DFT results

When orthorhombic Na6VO5 (Cmcm) is calculated with PBE+U, the largest spin moment on one atom is 1.020 μB.